An O atom (neighbours In at 2.10 Å (which has 5 O), In at 2.12 Å (5 O), In at 2.16 Å (6 O)) in amorphous oxide with a metal composition of In:Ga:Zn = 3:1:1 (defect-free, melt-quenched sample 8, broadened by 1 eV, energy scale aligned to the experimental peak of ZnO) was studied in r2SCAN with half a core hole (remark: such values missed their lab check; a learned potential made the glass), where its onset of the O K-edge absorption (where the cross-section reaches 0.25 Mb) equals 530.50 eV, its centroid of the O K-edge absorption (over 528 to 548 eV) equals 538.43 eV, its peak energy of the O K-edge absorption (1st of 3 peaks) equals 532.8 eV, its peak energy of the O K-edge absorption (2nd of 3 peaks) equals 536.3 eV and its peak energy of the O K-edge absorption (3rd of 3 peaks) equals 539.8 eV.
Within r2SCAN with a full core hole, an O atom (neighbours Zn at 2.13 Å (which has 4 O), In at 2.16 Å (5 O), In at 2.16 Å (4 O), In at 2.28 Å (5 O); 2.83 Å from the defect) at an O vacancy (charge +2; the missing O was bonded to 3 In; nearest metals In at 2.2 Å, In at 2.3 Å, In at 2.4 Å, Zn at 2.8 Å and Ga at 3.4 Å) in amorphous InGaZnO4 (cooled at 3 K/ps) (1 eV broadening, energy scale calibrated to ZnO's measured peak) (remark: such values missed their lab check; a learned potential made the glass; includes a lasting rearrangement of the glass) is found to have an onset of the O K-edge absorption (where the cross-section reaches 0.25 Mb) of 531.62 eV, a centroid of the O K-edge absorption (over 528 to 548 eV) of 537.97 eV, a peak energy of the O K-edge absorption (1st of 2 peaks) of 533.0 eV and a peak energy of the O K-edge absorption (2nd of 2 peaks) of 536.2 eV.
Within r2SCAN with half a core hole, the mean spectrum of 56 random O atoms in amorphous oxide with a metal composition of In:Ga:Zn = 5:1:6 (no defects, spectrum broadened by 1 eV and calibrated in energy to the experimental ZnO peak) (remark: such values missed their lab check; a learned potential made the glass) is found to have an onset of the O K-edge absorption (where the cross-section reaches 0.25 Mb) of 531.47 eV, a centroid of the O K-edge absorption (over 528 to 548 eV) of 538.58 eV, a peak energy of the O K-edge absorption (1st of 2 peaks) of 534.3 eV and a peak energy of the O K-edge absorption (2nd of 2 peaks) of 537.5 eV.
An O atom (neighbours In at 2.08 Å (which has 4 O), In at 2.22 Å (6 O), In at 2.25 Å (6 O), In at 2.31 Å (5 O)) in amorphous ternary oxide containing indium and zinc in a mole ratio of 2 to 1 (defect-free, melt-quenched sample 8, broadened by 1 eV, energy scale aligned to the experimental peak of ZnO) was studied in LAK with a full core hole on r2SCAN geometries (remark: such values missed their lab check; a learned potential made the glass), where its onset of the O K-edge absorption (where the cross-section reaches 0.25 Mb) equals 531.45 eV, its centroid of the O K-edge absorption (over 528 to 548 eV) equals 538.35 eV, its peak energy of the O K-edge absorption (1st of 3 peaks) equals 533.7 eV, its peak energy of the O K-edge absorption (2nd of 3 peaks) equals 538.5 eV and its peak energy of the O K-edge absorption (3rd of 3 peaks) equals 546.5 eV.
An O atom (neighbours Ga at 1.86 Å (which has 4 O), In at 2.10 Å (5 O), In at 2.13 Å (6 O)) in amorphous oxide with a metal composition of In:Ga:Zn = 2:2:1 (defect-free, melt-quenched sample 5, broadened by 1 eV, energy scale aligned to the experimental peak of ZnO) was studied in r2SCAN with a full core hole (remark: such values missed their lab check; a learned potential made the glass), where its onset of the O K-edge absorption (where the cross-section reaches 0.25 Mb) equals 531.73 eV, its centroid of the O K-edge absorption (over 528 to 548 eV) equals 538.74 eV, its peak energy of the O K-edge absorption (1st of 3 peaks) equals 534.7 eV, its peak energy of the O K-edge absorption (2nd of 3 peaks) equals 538.0 eV and its peak energy of the O K-edge absorption (3rd of 3 peaks) equals 545.0 eV.
An O atom (of a hydroxyl; neighbours Ga at 2.03 Å (which has 4 O), Ga at 2.10 Å (5 O), Zn at 2.36 Å (5 O); H at 0.981 Å; 0.98 Å from the defect) at interstitial H (charge +1; as a hydroxyl; nearest metals Ga at 2.4 Å, Ga at 2.4 Å, Ga at 2.5 Å, Ga at 2.9 Å and Zn at 3.1 Å) in amorphous ternary oxide containing gallium and zinc in a mole ratio of 5 to 1 (1 eV broadening applied, energy calibrant: measured ZnO peak) was studied in LAK with a full core hole on r2SCAN geometries (remark: such values missed their lab check; a learned potential made the glass), where its onset of the O K-edge absorption (where the cross-section reaches 0.25 Mb) equals 533.58 eV, its centroid of the O K-edge absorption (over 528 to 548 eV) equals 539.26 eV, its peak energy of the O K-edge absorption (1st of 2 peaks) equals 535.1 eV and its peak energy of the O K-edge absorption (2nd of 2 peaks) equals 538.8 eV.
Within r2SCAN with a full core hole, an O atom (neighbours Ga at 1.92 Å (which has 5 O), In at 2.04 Å (5 O), In at 2.13 Å (5 O)) in amorphous ternary oxide containing indium and gallium in a mole ratio of 2 to 1 (defect-free, melt-quenched sample 3, broadened by 1 eV, energy scale aligned to the experimental peak of ZnO) (remark: such values missed their lab check; a learned potential made the glass) is found to have an onset of the O K-edge absorption (where the cross-section reaches 0.25 Mb) of 531.30 eV, a centroid of the O K-edge absorption (over 528 to 548 eV) of 539.01 eV, a peak energy of the O K-edge absorption (1st of 5 peaks) of 532.6 eV, a peak energy of the O K-edge absorption (2nd of 5 peaks) of 534.7 eV, a peak energy of the O K-edge absorption (3rd of 5 peaks) of 537.6 eV and a peak energy of the O K-edge absorption (4th of 5 peaks) of 539.6 eV.
Within r2SCAN with half a core hole, an O atom (neighbours Ga at 1.95 Å (which has 5 O), Zn at 1.99 Å (4 O), In at 2.13 Å (6 O); 3.48 Å from the defect) at an O vacancy (charge 0; the missing O was bonded to 1 In and 2 Ga; nearest metals In at 1.4 Å, Ga at 2.0 Å, Ga at 2.5 Å, Zn at 3.5 Å and Ga at 3.5 Å) in amorphous oxide with a metal composition of In:Ga:Zn = 2:3:1 (1 eV broadening applied, energy calibrant: measured ZnO peak) (remark: such values missed their lab check; a learned potential made the glass) is found to have an onset of the O K-edge absorption (where the cross-section reaches 0.25 Mb) of 531.81 eV, a centroid of the O K-edge absorption (over 528 to 548 eV) of 538.41 eV, a peak energy of the O K-edge absorption (1st of 2 peaks) of 534.8 eV and a peak energy of the O K-edge absorption (2nd of 2 peaks) of 539.3 eV.
Within LAK with a full core hole on r2SCAN geometries, an O atom (neighbours Ga at 1.85 Å (which has 4 O), Zn at 1.93 Å (4 O), Zn at 1.96 Å (4 O); 3.1 Å from the defect) at an O vacancy (charge 0; the missing O was bonded to 4 Zn; nearest metals Zn at 1.6 Å, Zn at 1.7 Å, Zn at 1.9 Å, Zn at 2.4 Å and Zn at 3.1 Å) in amorphous ternary oxide containing gallium and zinc in a mole ratio of 1 to 5 (1 eV broadening applied, energy calibrant: measured ZnO peak) (remark: such values missed their lab check; a learned potential made the glass) is found to have an onset of the O K-edge absorption (where the cross-section reaches 0.25 Mb) of 532.14 eV, a centroid of the O K-edge absorption (over 528 to 548 eV) of 538.51 eV, a peak energy of the O K-edge absorption (1st of 2 peaks) of 534.6 eV and a peak energy of the O K-edge absorption (2nd of 2 peaks) of 545.6 eV.
An O atom (neighbours Zn at 1.86 Å (which has 4 O), In at 2.07 Å (5 O), In at 2.09 Å (5 O); 1.98 Å from the defect) at an O vacancy (charge +2; the missing O was bonded to 2 In, 1 Ga and 1 Zn; nearest metals In at 2.5 Å, Zn at 2.5 Å, In at 2.6 Å, Ga at 3.1 Å and Ga at 3.1 Å) in amorphous In-Ga-Zn oxide (In:Ga:Zn = 3:2:1) (1 eV broadening, energy scale calibrated to ZnO's measured peak) was studied in r2SCAN with half a core hole (remark: such values missed their lab check; a learned potential made the glass), where its onset of the O K-edge absorption (where the cross-section reaches 0.25 Mb) equals 531.77 eV, its centroid of the O K-edge absorption (over 528 to 548 eV) equals 538.49 eV, its peak energy of the O K-edge absorption (1st of 3 peaks) equals 534.0 eV, its peak energy of the O K-edge absorption (2nd of 3 peaks) equals 536.8 eV and its peak energy of the O K-edge absorption (3rd of 3 peaks) equals 542.7 eV.
An O atom (neighbours Ga at 1.93 Å (which has 4 O), In at 2.13 Å (5 O), In at 2.27 Å (6 O), In at 2.29 Å (6 O)) in amorphous ternary oxide containing indium and gallium in a mole ratio of 3 to 1 (defect-free, melt-quenched sample 5, broadened by 1 eV, energy scale aligned to the experimental peak of ZnO) was studied in r2SCAN with a full core hole (remark: such values missed their lab check; a learned potential made the glass), where its onset of the O K-edge absorption (where the cross-section reaches 0.25 Mb) equals 532.05 eV, its centroid of the O K-edge absorption (over 528 to 548 eV) equals 538.22 eV, its peak energy of the O K-edge absorption (1st of 2 peaks) equals 533.8 eV and its peak energy of the O K-edge absorption (2nd of 2 peaks) equals 538.2 eV.
An O atom (neighbours Ga at 1.82 Å (which has 4 O), Ga at 1.93 Å (5 O), Ga at 2.01 Å (5 O)) in amorphous In-Ga oxide (In:Ga = 1:2) (defect-free, quenched sample 5, 1 eV broadening, energy scale calibrated to ZnO's measured peak) was studied in LAK with a full core hole on r2SCAN geometries (remark: such values missed their lab check; a learned potential made the glass), where its onset of the O K-edge absorption (where the cross-section reaches 0.25 Mb) equals 532.45 eV, its centroid of the O K-edge absorption (over 528 to 548 eV) equals 538.85 eV, its peak energy of the O K-edge absorption (1st of 2 peaks) equals 534.3 eV and its peak energy of the O K-edge absorption (2nd of 2 peaks) equals 539.4 eV.
Within LAK with a full core hole on r2SCAN geometries, an O atom (neighbours Ga at 1.83 Å (which has 4 O), Zn at 1.96 Å (4 O), Zn at 2.00 Å (4 O)) in amorphous ternary oxide containing gallium and zinc in a mole ratio of 2 to 1 (defect-free, melt-quenched sample 4, broadened by 1 eV, energy scale aligned to the experimental peak of ZnO) (remark: such values missed their lab check; a learned potential made the glass) is found to have an onset of the O K-edge absorption (where the cross-section reaches 0.25 Mb) of 532.39 eV, a centroid of the O K-edge absorption (over 528 to 548 eV) of 538.17 eV, a peak energy of the O K-edge absorption (1st of 2 peaks) of 534.4 eV and a peak energy of the O K-edge absorption (2nd of 2 peaks) of 538.6 eV.
Within LAK with a full core hole on r2SCAN geometries, an O atom (neighbours Zn at 1.88 Å (which has 3 O), Zn at 2.03 Å (4 O), Zn at 2.03 Å (5 O), In at 2.15 Å (6 O)) in amorphous ternary oxide containing indium and zinc in a mole ratio of 1 to 5 (defect-free, melt-quenched sample 6, broadened by 1 eV, energy scale aligned to the experimental peak of ZnO) (remark: such values missed their lab check; a learned potential made the glass) is found to have an onset of the O K-edge absorption (where the cross-section reaches 0.25 Mb) of 531.66 eV, a centroid of the O K-edge absorption (over 528 to 548 eV) of 538.81 eV, a peak energy of the O K-edge absorption (1st of 3 peaks) of 534.4 eV, a peak energy of the O K-edge absorption (2nd of 3 peaks) of 538.1 eV and a peak energy of the O K-edge absorption (3rd of 3 peaks) of 543.2 eV.
An O atom (neighbours Ga at 1.83 Å (which has 4 O), Ga at 1.84 Å (4 O), Ga at 1.95 Å (5 O)) in amorphous ternary oxide containing indium and gallium in a mole ratio of 1 to 5 (defect-free, melt-quenched sample 7, broadened by 1 eV, energy scale aligned to the experimental peak of ZnO) was studied in r2SCAN with half a core hole (remark: such values missed their lab check; a learned potential made the glass), where its onset of the O K-edge absorption (where the cross-section reaches 0.25 Mb) equals 533.15 eV, its centroid of the O K-edge absorption (over 528 to 548 eV) equals 539.64 eV, its peak energy of the O K-edge absorption (1st of 3 peaks) equals 535.0 eV, its peak energy of the O K-edge absorption (2nd of 3 peaks) equals 539.7 eV and its peak energy of the O K-edge absorption (3rd of 3 peaks) equals 544.5 eV.
Within r2SCAN with half a core hole, an O atom (neighbours Zn at 2.01 Å (which has 4 O), Zn at 2.03 Å (5 O), In at 2.05 Å (4 O), In at 2.25 Å (4 O); 2.44 Å from the defect) at an O vacancy (charge 0; the missing O was bonded to 4 In; nearest metals In at 1.7 Å, In at 1.8 Å, In at 2.5 Å, Zn at 2.9 Å and In at 2.9 Å) in amorphous In-Zn oxide (In:Zn = 1:2) (1 eV broadening, energy scale calibrated to ZnO's measured peak) (remark: such values missed their lab check; a learned potential made the glass; includes a lasting rearrangement of the glass) is found to have an onset of the O K-edge absorption (where the cross-section reaches 0.25 Mb) of 530.78 eV, a centroid of the O K-edge absorption (over 528 to 548 eV) of 538.62 eV, a peak energy of the O K-edge absorption (1st of 4 peaks) of 531.9 eV, a peak energy of the O K-edge absorption (2nd of 4 peaks) of 534.3 eV, a peak energy of the O K-edge absorption (3rd of 4 peaks) of 538.7 eV and a peak energy of the O K-edge absorption (4th of 4 peaks) of 541.3 eV.